an isolated pair of neutral O and Y atoms, lowest electronic state found, classical scattering by the repulsive part of the potential, O striking Y at rest, by laboratory energy | scalar-relativistic r2SCAN (remark: not checked against measurements) | nuclear stopping cross section at 118 eV 78.6 eV Å² | nuclear stopping cross section at 354 eV 146 eV Å² | nuclear stopping cross section at 1180 eV 238 eV Å² | nuclear stopping cross section at 3540 eV 317 eV Å²
isolated V⁰–Kr⁰ atom pair, classical trajectories on the repulsive branch of the lowest potential curve found, V impinging on stationary Kr, laboratory impact energy | scalar-relativistic r2SCAN (remark: not checked against measurements) | nuclear stopping cross section at 161 eV 312 eV Å² | nuclear stopping cross section at 482 eV 560 eV Å² | nuclear stopping cross section at 1608 eV 953 eV Å² | nuclear stopping cross section at 4824 eV 1400 eV Å²
an isolated pair of neutral Mo and I atoms, lowest electronic state found, classical scattering by the repulsive part of the potential, I striking Mo at rest, by laboratory energy | scalar-relativistic r2SCAN (remark: not checked against measurements) | nuclear stopping cross section at 232 eV 648 eV Å² | nuclear stopping cross section at 697 eV 1220 eV Å² | nuclear stopping cross section at 2323 eV 2200 eV Å² | nuclear stopping cross section at 6968 eV 3570 eV Å²
an isolated pair of neutral He and Ir atoms, lowest electronic state found, classical scattering by the repulsive part of the potential, He striking Ir at rest, by laboratory energy | scalar-relativistic r2SCAN (remark: not checked against measurements) | nuclear stopping cross section at 102 eV 6.81 eV Å² | nuclear stopping cross section at 306 eV 11.1 eV Å² | nuclear stopping cross section at 1021 eV 16.2 eV Å² | nuclear stopping cross section at 3062 eV 19.6 eV Å²